crystal  symmetry  system  functional  volume [Å³/atom]
Ruddlesden-Popper SnSr₂O₄  I4/mmm, tetragonal  biaxial ε∥ = -1.6%, (110) plane  PET-OMAD-S (machine-learned potential)  14.5